| Compound | System | Theory | Remark | ΔE_TS relative to the clean surface (gas-phase reference for both) [eV] |
|---|---|---|---|---|
| dissociation of adsorbed CH3CH2OH into CH3CH2O* and H* on Rh(111) bearing 1.3 hexafluoroacetylacetonate per nm² | 1.57 nm² cell, hfac: hexafluoroacetylacetonate | RPBE//rev-vdW-DF2 | the clean surface's cell may differ in width | 0.07 |
| reaction Ir(hfac)(CO)2* → Ir(CO)2* + hfac* on Ir(211) precovered with 2.2 B per nm² | 1.82 nm² cell, hfac: hexafluoroacetylacetonate | rev-vdW-DF2 | this method missed its lab check on clean surfaces' barriers; DFT didn't follow the whole path; it binds differently on the clean surface | 1.40 |